First-principles data

Y4Cu3AgSn2 (Cm, No. 8)
functional: GGA-PBEsol
electronic DOS in a window of about ±0.4 eV centered on the Fermi energy: 0.667 states/eV per atom
max. Γ phonon freq. (computed cell): 201.6 cm^-1